Calculated properties

We ran r²SCAN+rVV10 on C11H12Cl3N2O2PS (P-1) and found that its chlorine 3p occupation number per atom is 5.1 and its occupied Cl 3p band centre relative to the VBM is -3.50 eV.

When triclinic TiV3Sb2(PO4)6 (P1) is calculated with r²SCAN+U, the antimony 5p occupation number per atom is 1.3, the occupied Sb 5p band centre relative to the VBM is -6.66 eV, the phosphorus 3p occupation number per atom is 1.0, the occupied P 3p band centre relative to the VBM is -7.56 eV, the oxygen 2p occupation number per atom is 4.9 and the occupied O 2p band centre relative to the VBM is -5.45 eV.

We ran r2SCAN on Nb2Rh3In (P4/mmm) and found that its niobium 4d occupation number per atom is 4.0, its occupied Nb 4d band center relative to the Fermi level is -2.55 eV, its rhodium 4d occupation number per atom is 8.3, its occupied Rh 4d band center relative to the Fermi level is -2.84 eV, its indium 5s occupation number per atom is 1.0 and its occupied In 5s band center relative to the Fermi level is -6.77 eV.

We ran r²SCAN+rVV10 on CsPaAt6 (R-3m) and found that its astatine 6p occupation number per atom is 5.1 and its occupied At 6p band centre relative to the VBM is -1.86 eV.